{"compound": "reaction AlH2(Cp)* → AlH2* + (Cp)* on Al/Sc-terminated Al3Sc(111)", "method": "rev-vdW-DF2", "Al-C bond length in the transition state (breaking bond) [Å]": 2.53, "absolute value of the transition-state imaginary frequency, frozen slab [cm^-1]": 43, "net QTAIM charge on the adsorbate in the transition state [e]": -0.80, "change in forward activation energy on including zero-point energy [eV]": -0.02}
{"compound": "one F atom replacing one O atom in amorphous In-Ga oxide (In:Ga atomic ratio 1:1)", "system": "on a fourfold-coordinated O site with Ga (1.82, 2.01 Å) and In (2.16, 2.20 Å) neighbors in the defect-free host", "method": "hybrid DFT (HSE06)", "remark": "a learned potential made the glass; not checked against measurements; one site in one model", "energy change on filling the oxygen vacancy from ½F2 (charge 0 before and +1 after, Fermi level at the conduction band edge, negative if favourable) [eV]": -4.13, "energy change on filling the oxygen vacancy from ½F2 (charge +2 before and +1 after, Fermi level at the conduction band edge, negative if favourable) [eV]": -3.55}
{"compound": "α-Al2O3", "system": "point defect P_Al, charge -2, atom: O with 3 Al at 1.83 to 1.92 Å and 1 P at 1.94 Å, 1.9 Å from the defect", "method": "DFT (r2SCAN)", "QTAIM atomic charge of O in the ground state [e]": -1.57, "shift in the QTAIM atomic charge of O from its value in the defect-free crystal [e]": 0.10}
{"compound": "CaF2", "space_group": "Fm-3m, No. 225", "system": "brittle cleavage parallel to the (211) crystallographic plane, C1 (fluorite) structure, split between adjacent atomic planes spaced 1.11 Å, Ca and F in the top layer of each half", "method": "DFT (r2SCAN)", "cohesive stress at a rigid separation of 0.15 Å [GPa]": 7.86, "cohesive stress at a rigid separation of 0.3 Å [GPa]": 12.0, "cohesive stress at a rigid separation of 0.45 Å [GPa]": 14.0, "cohesive stress at a rigid separation of 0.6 Å [GPa]": 14.6, "cohesive stress at a rigid separation of 0.8 Å [GPa]": 14.2, "cohesive stress at a rigid separation of 1.05 Å [GPa]": 12.7}
{"compound": "Mo(H) Σ3 (112)/[1-10] symmetric tilt grain boundary, bcc Mo host with H at the boundary", "system": "area per solute atom of 0.73 nm²", "method": "DFT (r2SCAN)", "remark": "not checked against measurements", "segregation energy of the interstitial solute to the free surface, referenced to an interstitial site in bulk Mo, most favourable site on either fracture surface (negative favours segregation) [eV]": -1.47}
{"compound": "unsupported (101) slab of rutile GeO2 (space group P42/mnm) containing 6 cation layers", "system": "zero adsorbate coverage", "method": "one-shot HSE06 on r²SCAN+rVV10 orbitals and geometries", "remark": "not checked against measurements; the k-mesh can miss a band edge", "VBM depth below the mean vacuum level of the two faces [eV]": 8.65, "electron affinity referenced to the mean vacuum level of the two surfaces [eV]": 5.20, "theoretical energy band gap (counting any surface states) [eV]": 3.45}
{"compound": "amorphous In-Ga oxide (In:Ga = 1:2)", "system": "Ga atom (neighbours O at 1.81, 1.83 and 1.88 Å; H at 1.66 Å; nearest metal Ga at 3.04 Å; 1.66 Å from the defect) at an O vacancy holding one H (charge +1; as H on metal; the missing O was bonded to 2 In and 1 Ga; nearest metals Ga at 1.9 Å, In at 2.2 Å, In at 2.4 Å, Ga at 3.0 Å and Ga at 3.4 Å)", "method": "DFT (r2SCAN)", "remark": "such values missed their lab check; a learned potential made the glass", "C_Q(⁷¹Ga) [MHz]": 20.3, "EFG tensor asymmetry": 0.49}
{"compound": "O at the Σ3 (111)[1-10] symmetric tilt grain boundary in bcc W", "system": "1.44 solute atoms per nm²", "method": "RPBE", "remark": "the same calculation in r2SCAN missed its lab check", "E_seg at the most stable site (reference: most stable site in bulk W, negative = bound) [eV]": -2.97}
{"compound": "polar orthorhombic (Pca21) HfO2 with Ba on 3.12% of the cation sites and compensating vacancies on 1.56% of the O sites", "system": "(111) film, -2% biaxial strain, Hf31BaO63 SQS cell, homogeneous polarization switching with polar and spacer layers interchanged", "method": "r²SCAN+rVV10", "remark": "not checked against measurements", "transition-state energy for polarization switching, relative to the initial polar state [meV per formula unit]": 72.7, "ΔE between final and initial polarization states, E_final − E_initial, with dopants kept on their original sites [meV per formula unit]": 45.6, "spontaneous polarization Ps (half the switched charge along c) [μC/cm2]": 52.6, "out-of-plane Ps [μC/cm2]": 31.3}
{"compound": "a-Al2O3 with W(110) top and bottom electrodes", "system": "O atom (bonded to 4 Al at 1.87 to 2.05 Å; 3.7 Å into the amorphous Al2O3 from the electrode's outer plane) in a stack", "method": "LAK ΔSCF on r²SCAN geometries", "remark": "atoms' shifts narrowly missed their lab check; one small model of the interface; the stack has a lower, rebuilt form; the shift's zero is unsure by a few tenths of an eV", "ΔEB(O 1s) relative to the a-Al2O3 average taken 3–5.5 Å from the metal electrode [eV]": 0.19}
{"compound": "ion-pair production in the gas phase (e + IF3 → IF2⁺ + F⁻ + e)", "method": "ωB97M-V//ωB97X-D3(BJ)", "remark": "not checked against measurements", "reaction threshold energy from thermochemistry at 0 K [eV]": 9.49}
{"compound": "F_i defect in amorphous In-Ga-Zn oxide, cation ratio In:Ga:Zn = 2:1:1", "system": "fluoride site in the -1 state, F bound to 2 In (2.14, 2.19 Å), EF at the CB edge, ref. ½F2", "method": "hybrid DFT (HSE06)", "remark": "a learned potential made the glass; not checked against measurements; one site in one model", "charged-state formation energy (q = -1) [eV]": -3.48}
{"compound": "B(NH2) + Cl channel of gas-phase BCl(NH2) dissociation", "method": "CCSD(T)//ωB97X-D3(BJ)", "remark": "not checked against measurements", "BDE at 0 K [eV]": 3.60}
{"compound": "SiH3Cl on Si-terminated tetragonal MoSi2(112)", "method": "optB88-vdW//rev-vdW-DF2", "remark": "the same calculation in rev-vdW-DF2 missed its lab check on binding energies", "Gibbs free energy change on adsorption (harmonic) at 200 °C and 10 Pa [eV]": 0.68, "Gibbs free energy change on adsorption (harmonic) at 300 °C and 10 Pa [eV]": 0.89, "Gibbs free energy change on adsorption (harmonic) at 400 °C and 10 Pa [eV]": 1.10}
{"compound": "a-In–Ga–Zn–O with cation ratio In:Ga:Zn = 3:1:2", "system": "In atom (bonded to 5 O; 3.56 Å from the defect) at an O vacancy (charge +2; the missing O was bonded to 1 In, 1 Ga and 2 Zn; nearest metals Zn at 2.0 Å, Zn at 2.3 Å, In at 2.6 Å, Ga at 2.6 Å and In at 3.3 Å)", "method": "DFT (r2SCAN)", "remark": "such values missed their lab check, which had only other elements; a learned potential made the glass", "¹¹⁵In C_Q [MHz]": 198, "EFG tensor asymmetry": 0.86}
{"compound": "gas-phase ion-pair formation e⁻ + InEt → In⁺ + C2H5⁻ + e⁻", "method": "B2GP-PLYP-D3(BJ)//ωB97X-D3(BJ)", "remark": "not checked against measurements", "reaction threshold energy from thermochemistry at 0 K [eV]": 8.01}
{"compound": "Zr + Pb system (two neutral atoms in free space)", "system": "lowest-lying state found, measured from the free-atom dissociation limit", "method": "scalar-relativistic Hartree-Fock", "remark": "not checked against measurements", "V(r = 0.35 Å) [eV]": 11021.4, "V(r = 0.4 Å) [eV]": 7595.8, "V(r = 0.45 Å) [eV]": 5316.5, "V(r = 0.5 Å) [eV]": 3807.0, "V(r = 0.6 Å) [eV]": 2103.8, "V(r = 0.7 Å) [eV]": 1240.3}
{"compound": "a-In–Ga–Zn–O with cation ratio In:Ga:Zn = 1:3:6", "system": "O vacancy holding one H (charge 0; as H on metal; the missing O was bonded to 1 In, 1 Ga and 2 Zn; nearest metals Zn at 1.7 Å, Zn at 1.9 Å, Ga at 2.2 Å, In at 2.3 Å and Zn at 2.8 Å)", "method": "hybrid DFT (HSE06)", "remark": "not checked against measurements; a learned potential made the glass; it may ionize in a larger cell", "E(q) − [E(q+1) + E(q−1)]/2 (positive means charge state q is never stable) [eV]": 0.73}
{"compound": "Co at the Σ9 (221)[1-10] symmetric tilt grain boundary in fcc Cu", "system": "substituting for Cu, 5.21 solute atoms per nm²", "method": "r²SCAN + Landauer transport", "remark": "this method missed its lab check on pure metals' clean boundaries; the solute hardly binds there; the solute's site lies off the boundary plane; what a magnetic solute adds depends strongly on the functional", "spin-resolved specific resistance (spin up) [fΩ m²]": 0.524, "spin-down specific resistance [fΩ m²]": 1.19}
{"compound": "BN", "space_group": "F-43m", "system": "interstitial Ni", "method": "DD-RSH-CAM", "remark": "this charge state isn't settled", "shortest Ni–B bond length, q = +2 [Å]": 1.80, "shortest Ni–N bond length, q = 0 [Å]": 1.69, "shortest Ni–N bond length, q = -2 [Å]": 1.68}
{"compound": "a-SiO2 (4.1 OH/nm²)", "system": "reaction [C2H5O]* + MoOCl4 → Cl* + [C2H5O]MoOCl3 at a full inhibitor layer of ethanol (bound by EtOH + OH* → C2H5O* + H2O; 3.4 per nm²), less one molecule per cell,, lateral cell area 1.45 nm², under 10 Pa of gas", "method": "transition-state theory on rev-vdW-DF2//r²SCAN+rVV10", "remark": "not checked against measurements; one patch of a glass that a learned potential made; the slab has a lower form; with estimated vibrations", "log10 k_fwd (k_fwd in s⁻¹, adsorbed reactant) at 400 °C": 2.7}
{"compound": "amorphous oxide of In and Ga in the atomic ratio 3:1", "system": "O atom (bonded to 2 In and 1 Ga; 3.04 Å from the defect) at an O vacancy (charge 0; the missing O was bonded to 2 In and 2 Ga; nearest metals Ga at 1.8 Å, In at 1.9 Å, Ga at 2.2 Å, In at 2.7 Å and Ga at 3.3 Å)", "method": "DFT (r2SCAN)", "remark": "such values missed their lab check; a learned potential made the glass; it may ionize in a larger cell", "¹⁷O quadrupole coupling constant (C_Q) [MHz]": 4.70, "EFG tensor asymmetry": 0.69}
{"compound": "ordered Ge0.25Si0.75", "space_group": "P-4m2, No. 115", "system": "point defect Ru_i, alloy with ordered site occupancies", "method": "DFT (r2SCAN)", "remark": "the spin is unsure; a lower state may be missing", "unpaired-spin count for q = +1": 1, "unpaired-spin count for q = 0": 2, "m_loc(Ru), q = +1, PAW-sphere projection [Bohr magnetons]": 0.60, "m_loc(Ru), q = 0, PAW-sphere projection [Bohr magnetons]": 1.09}
{"compound": "wurtzite ZnO with 16.7% Na and 16.7% Al on the cation sublattice", "system": "zero external stress, single Zn32Na8Al8O48 SQS cell, concerted ferroelectric switching via layered hexagonal geometry", "method": "r²SCAN+rVV10", "remark": "this method missed its lab check; real films switch at far lower fields", "intrinsic switching field from the maximum slope of the energy path, forward [MV/cm]": 15.0, "intrinsic coercive field from the maximum slope of the switching path, backward [MV/cm]": 15.8}
{"compound": "free-standing (011)-oriented film of polar orthorhombic HfO2 (Pmn21, 2 cation layers thick)", "system": "Miller indices based on a 3.4 × 5.1 × 3.8 Å unit cell, unpassivated, surfaces named according to the polarization before relaxation", "method": "r²SCAN+rVV10", "remark": "not checked against measurements; the film left that phase as it relaxed, and what it became depends on the search", "average M–O_2c bond length on the positive polar face [Å]": 1.97, "mean Bader charge of 2-coordinate oxygen at the positively polarised face [e]": -1.22, "average M–O_3c bond length on the positive polar face [Å]": 2.14, "mean Bader charge of 3-coordinate oxygen at the positively polarised face [e]": -1.34, "average M–O_4c bond length on the positive polar face [Å]": 2.19, "mean Bader charge of 4-coordinate oxygen at the positively polarised face [e]": -1.35}
{"compound": "the gas-phase dissociative ionization e⁻ + GaF(OH) → GaF⁺ + OH + 2 e⁻", "method": "B2GP-PLYP-D3(BJ)//ωB97X-D3(BJ)", "remark": "not checked against measurements", "reaction threshold energy from thermochemistry at 0 K [eV]": 12.44}
{"compound": "aqueous cleavage of the Ge-Ge bond of GeH2(GeH3)-GeH3 (a cluster model of germanium) by acid hydrolysis with H3O⁺", "system": "3 extra explicit H2O, [etchant] = 1 M, direct route, no adduct", "method": "r²SCAN-D4/SMD//B3LYP-D4", "remark": "this method missed its lab check", "Gibbs energy change ΔG for forming the prereaction complex from the separated reactants at 25 °C [kJ/mol]": 33.6, "ΔG‡ relative to separated reactants (Ge-O forming, Ge-Ge breaking, 2 H transfers, 25 °C) [kJ/mol]": 181.7, "ΔG of the product complex vs. separated reactants (25 °C) [kJ/mol]": 54.8}
{"compound": "cubic In2O3", "system": "N_O–Al_In, most stable configuration of each charge state", "method": "hybrid DFT (HSE06)", "remark": "not checked against measurements", "lowest principal value of the elastic dipole tensor for q = +1, EF = E_VBM (positive = expansive) [eV]": -14.4, "intermediate principal value of the elastic dipole tensor (positive = expansive) for charge state +1, Fermi level at the VBM [eV]": -8.4, "highest principal component of the elastic dipole tensor, P_max (charge state +1, Fermi level at the valence band maximum, positive for expansion of the host) [eV]": -4.9}
{"compound": "product complex for the gas-phase ligand-exchange reaction Al(C2H5)3 + Al(CH3)3 → Al(C2H5)2(CH3) + Al(C2H5)(CH3)2", "system": "in the singlet electronic state", "method": "ωB97X-D3(BJ)", "Al-C distance (shorter bond that the reaction breaks) [Å]": 2.12, "Al-C Mayer bond order (shorter bond that the reaction breaks)": 0.60, "Al-C distance (longer bond that the reaction breaks) [Å]": 3.67, "Al-C Mayer bond order (longer bond that the reaction breaks)": 0.00, "Al···C separation for the shorter bond made in the reaction [Å]": 1.96, "Mayer BO of the shorter Al-C bond created by the reaction": 1.09}
{"compound": "lone Co adatom on a double pseudomorphic Cu layer supported on Co(0001)", "method": "transition-state theory on RPBE", "remark": "not checked against measurements; the added element's arrangement is assumed; only a scale, as the barrier is under 3 kT", "k_hop per path along the easiest direction (T = 25 °C) [s⁻¹]": 1.1e+12, "k_hop per path along the easiest direction (T = 100 °C) [s⁻¹]": 1.2e+12, "k_hop per path along the easiest direction (T = 250 °C) [s⁻¹]": 1.4e+12, "k_hop per path along the easiest direction (T = 400 °C) [s⁻¹]": 1.5e+12}
{"compound": "gaseous Be(OH)", "system": "name: hydroxoberyllium", "method": "ωB97X-D3(BJ)", "charge on the Be atom from Hirshfeld population analysis (HPA) [e]": 0.23, "net Hirshfeld charge of the hydroxide ligand [e]": -0.23, "Hirshfeld atomic spin population of beryllium": 0.97, "Hirshfeld ρs(OH ligand)": 0.03}
{"compound": "h-BN-like Al0.83Sc0.17N with 2.08% Lu substitution on the cation sublattice, layers constrained to be planar", "system": "zero pressure, one Al39Sc8LuN48 SQS", "method": "r²SCAN+rVV10", "remark": "not checked against measurements", "a-axis lattice constant [Å]": 3.374, "c [Å]": 4.227}